Calculated properties

We ran GFN1-xTB (tight binding) on Si3GeSn2 (space group I-4m2) (+3% biaxial strain in the (001) plane) and found that its energy relative to the unstrained cell is 11.29 meV/atom and its mean in-plane stress, positive in tension is 2.266 GPa.
We ran r²SCAN on trigonal GaAl2N3 (space group P3m1, #156) (-2% uniaxial strain along [0001]) and found that its energy relative to the unstrained cell is 5.896 meV/atom and its uniaxial stress, positive in tension is -8.623 GPa.
We ran r²SCAN on trigonal Pb3Sn3S2Se4 (space group P-3m1, #164) (+0.75% uniaxial strain along [1-100]) and found that its energy relative to the unstrained cell is 0.305 meV/atom and its uniaxial stress, positive in tension is 0.469 GPa.
We ran LDA on Rb2TlI3 (space group Immm) (+1.5% biaxial strain in the (001) plane, other dimensions held) and found that its energy relative to the unstrained cell is 2.225 meV/atom and its mean in-plane stress, positive in tension is 0.533 GPa.
We ran MACE-MPA-0 (machine-learned potential) on orthorhombic V3C2N (space group Immm, #71) (+1% biaxial strain in the (001) plane) and found that its energy relative to the unstrained cell is 3.241 meV/atom and its mean in-plane stress, positive in tension is 5.719 GPa.
When wolframite InTaO4 (space group P2/c) (+0.5% biaxial strain in the (001) plane) is calculated with r²SCAN, the energy relative to the unstrained cell is 0.569 meV/atom and the mean in-plane stress, positive in tension is 1.495 GPa.
We ran GGA-PBEsol on triclinic ordered Si0.5Ge0.5O2 (space group P1, #1) (+1% biaxial strain in the (100) plane) and found that its energy relative to the unstrained cell is 0.616 meV/atom and its mean in-plane stress, positive in tension is 0.732 GPa.
When tetragonal Rb2SeBr4 (space group I4/mmm, #139) (+2% biaxial strain in the (110) plane) is calculated with rSCAN, the energy relative to the unstrained cell is 1.523 meV/atom and the mean in-plane stress, positive in tension is 0.338 GPa.
We ran MS2 on tetragonal AlBAs2 (space group P-4m2, #115) (+0.8% uniaxial strain along [001]) and found that its energy relative to the unstrained cell is 0.596 meV/atom and its uniaxial stress, positive in tension is 1.337 GPa.
When GaAl4N5 (space group Immm) (-1.5% uniaxial strain along [010]) is calculated with r²SCAN, the energy relative to the unstrained cell is 2.222 meV/atom and the uniaxial stress, positive in tension is -5.565 GPa.
We ran GGA-PBEsol on rhombohedral ScZnAlO4 (space group R3m, #160) (-3.6% uniaxial strain along [0001], other dimensions held) and found that its energy relative to the unstrained cell is 14.58 meV/atom and its uniaxial stress, positive in tension is -11.87 GPa.
We ran r²SCAN on monoclinic ordered ZrTa0.5Nb0.5O4F (space group P2, #3) (+1.5% biaxial strain in the (001) plane) and found that its energy relative to the unstrained cell is 5.789 meV/atom and its mean in-plane stress, positive in tension is 4.528 GPa.